Calculated properties

compound, symmetry, method, density [g/cm³], mean distance to the nearest neighbour [Å], lattice constant a [Å], lattice constant b [Å], lattice constant c [Å], mean distance from the Se site to its 6 nearest neighbours [Å]
SrPb3Se4, No. 65, DFT-r2SCAN, 7.111, 3.104, 8.786, 12.42, 4.389, 3.105